| crystal | symmetry | case | theory | N(EF) [states/(eV atom)] |
|---|---|---|---|---|
| Ir | No. 225 | randomly placed Mg atoms on Ir sites, N_defects/N_sites = 2.9/100 | PBEsol | 0.88 |
| TiSi2 | No. 63 | free-standing 2.93 nm thick (010) film, 21 atomic layers thick, Si surface and Ti subsurface layers on each side, 1.99 Å apart before relaxation | PBEsol on rescaled r2SCAN geometries | 0.364 |